Simulation summary

dissociation of adsorbed Ru(cyclo[CH₂CHCHCHCHCH])(C₆H₆) into Ru(C₆H₆)* and cyclo[CH₂CHCHCHCHCH]* on Ru(101̄5) by harmonic transition-state theory on optB88-vdW//rev-vdW-DF2 (remark: the same calculation in rev-vdW-DF2 missed its lab check on barriers) → base-10 logarithm of the forward reaction rate constant in s⁻¹ at 200 °C 8.7, base-10 logarithm of the forward reaction rate constant in s⁻¹ at 300 °C 9.5, base-10 logarithm of the forward reaction rate constant in s⁻¹ at 400 °C 10.1, common logarithm of the rate constant of the back reaction in s⁻¹ per site, at 300 °C and unit coverages 4.1
the reaction CCHCH2CCCH2CHC* → CCHCH2CCCHCHC* + H* on Rh(211) by harmonic transition-state theory on RPBE//rev-vdW-DF2 → base-10 logarithm of the forward reaction rate constant in s⁻¹ at 200 °C 8.4, base-10 logarithm of the forward reaction rate constant in s⁻¹ at 300 °C 9.3, base-10 logarithm of the forward reaction rate constant in s⁻¹ at 400 °C 9.9, common logarithm of the rate constant of the back reaction in s⁻¹ per site, at 300 °C and unit coverages 3.7
CH₂NH(ads) → CH₂N(ads) + H(ads) on Al-terminated Al₃Ti(110) by harmonic transition-state theory on r2SCAN+rVV10//rev-vdW-DF2 (remark: the same calculation in rev-vdW-DF2 missed its lab check on barriers) → base-10 logarithm of the forward reaction rate constant in s⁻¹ at 200 °C 6.4, base-10 logarithm of the forward reaction rate constant in s⁻¹ at 300 °C 7.6, base-10 logarithm of the forward reaction rate constant in s⁻¹ at 400 °C 8.5, common logarithm of the rate constant of the back reaction in s⁻¹ per site, at 300 °C and unit coverages 2.4, log10 of the reaction probability per gas-surface collision at 300 °C 0.0
the reaction CH3CO* → CH3* + CO* on Ni(111) by harmonic transition-state theory on RPBE//rev-vdW-DF2 → base-10 logarithm of the forward reaction rate constant in s⁻¹ at 200 °C 3.4, base-10 logarithm of the forward reaction rate constant in s⁻¹ at 300 °C 5.2, base-10 logarithm of the forward reaction rate constant in s⁻¹ at 400 °C 6.4, common logarithm of the rate constant of the back reaction in s⁻¹ per site, at 300 °C and unit coverages -1.2
dissociation of adsorbed SiH₃OC(CH₃)(CHC(CH₃)(O)) into adsorbed acetylacetonate (acac) and adsorbed SiH₃ on the Co/Si-terminated (110) surface of CoSi₂, acac: acetylacetonate by harmonic transition-state theory on rev-vdW-DF2 (remark: this method missed its lab check on barriers; a lower, chelated state may have been missed; it probably has a faster way to split) → base-10 logarithm of the forward reaction rate constant in s⁻¹ at 200 °C 3.1, base-10 logarithm of the forward reaction rate constant in s⁻¹ at 300 °C 4.7, base-10 logarithm of the forward reaction rate constant in s⁻¹ at 400 °C 5.8
dissociation of adsorbed SiHBr into SiH* and Br* on Si-terminated t-MoSi₂(112) (tetragonal) by harmonic transition-state theory on r2SCAN+rVV10//rev-vdW-DF2 (remark: the same calculation in rev-vdW-DF2 missed its lab check on barriers) → base-10 logarithm of the forward reaction rate constant in s⁻¹ at 200 °C 10.1, base-10 logarithm of the forward reaction rate constant in s⁻¹ at 300 °C 10.5, base-10 logarithm of the forward reaction rate constant in s⁻¹ at 400 °C 10.8
SiH₂(ads) → SiH(ads) + H(ads) on the Mo(321) surface by harmonic transition-state theory on r2SCAN+rVV10//rev-vdW-DF2 (remark: the same calculation in rev-vdW-DF2 missed its lab check on barriers; the saddle is mainly another motion than the bond's breaking) → base-10 logarithm of the forward reaction rate constant in s⁻¹ at 200 °C 11.3, base-10 logarithm of the forward reaction rate constant in s⁻¹ at 300 °C 11.6, base-10 logarithm of the forward reaction rate constant in s⁻¹ at 400 °C 11.8, common logarithm of the rate constant of the back reaction in s⁻¹ per site, at 300 °C and unit coverages 6.4
CH₃CH₂CH₂CH(a) → CH₃CH₂CH₂C(a) + H(a) on the Si-terminated (111) face of TiSi₂, Strukturbericht C54 by harmonic transition-state theory on r2SCAN+rVV10//rev-vdW-DF2 (remark: the same calculation in rev-vdW-DF2 missed its lab check on barriers) → base-10 logarithm of the forward reaction rate constant in s⁻¹ at 200 °C 7.8, base-10 logarithm of the forward reaction rate constant in s⁻¹ at 300 °C 8.8, base-10 logarithm of the forward reaction rate constant in s⁻¹ at 400 °C 9.5, common logarithm of the rate constant of the back reaction in s⁻¹ per site, at 300 °C and unit coverages 8.3